First-principles data

Zr₂Al (space group I4/mcm) was studied in r2SCAN, where its number of electrons in occupied 4d states per Zr atom equals 3.0, its mean energy of the filled zirconium 4d states measured from the Fermi level equals -1.00 eV, its number of electrons in occupied 3p states per Al atom equals 2.4 and its mean energy of the filled aluminum 3p states measured from the Fermi level equals -1.89 eV.

Y₈CP₃S₄ (space group R3̄m) was studied in r2SCAN, where its PDOS(E_F) of yttrium 4d orbitals per eV per atom of Y equals 0.47, its PDOS(E_F) of carbon 2p orbitals per eV per atom of C equals 0.082, its PDOS(E_F) of phosphorus 3p orbitals per eV per atom of P equals 0.085 and its PDOS(E_F) of sulfur 3p orbitals per eV per atom of S equals 0.068.

Within r²SCAN+rVV10, Si2H6S (space group Pbcn) is found to have a principal EFG component V_zz at the S site of -12.9 ×10²¹ V/m², a sulfur electric field gradient (EFG) asymmetry parameter of 0.53, a modulus of the sulfur nuclear quadrupole coupling e²Qq/h of 21.7 MHz and a highest pure quadrupole resonance frequency of sulfur of 11.3 MHz.

Within r²SCAN+rVV10, Sr₃Pd₄Sb₄ (space group Immm) is found to have an ω_p of 3.35 eV, an rms electron group velocity at E_F of 5.11 ×10⁵ m/s, a λ × ρ_0 of 23.6 ×10⁻¹⁶ Ω m², a ħω_p,min of 2.30 eV, a Drude plasma energy (maximum over directions) of 4.02 eV and a ρλ along the most favorable axis of 18.0 ×10⁻¹⁶ Ω m².